| Formula | Space group | System | Method | Bandgap of the input band structure (HSE06 with SOC) [eV] |
|---|---|---|---|---|
| GeSiBr | P-3m1, no. 164 | temperature: 300, bands: hse06, carriers: electrons, doping: 19 | r²SCAN's bands fitted to HSE06's (with spin-orbit coupling) | 1.19 |
| BaCuScS3 | Cmcm, no. 63 | - | r²SCAN's bands fitted to HSE06's (with spin-orbit coupling) | 1.76 |